Calculated properties

When NaBiSeS in R3m is calculated with r2SCAN+rVV10, the energy separation between the two highest valence bands is 0.52 eV.

We ran r2SCAN+U on Fe$_5$V(PO$_4$)$_6$ in P1 and found that its average Bader volume of Fe is 8.4 Å3, its average Bader volume of V is 6.8 Å3, its average Bader volume of P is 2.8 Å3 and its average Bader volume of O is 15.0 Å3.